{"compound": "amorphous InGaZnO4", "system": "Ga atom (bonded to 4 O; 3.49 Å from the defect) at an O vacancy (charge 0; the missing O was bonded to 1 In and 3 Zn; nearest metals In at 1.6 Å, Zn at 1.8 Å, Zn at 2.2 Å, Zn at 2.6 Å and In at 3.2 Å)", "method": "LAK on r²SCAN geometries", "remark": "such values missed their lab check; a learned potential made the glass", "⁷¹Ga quadrupolar coupling constant C_Q [MHz]": 19.7}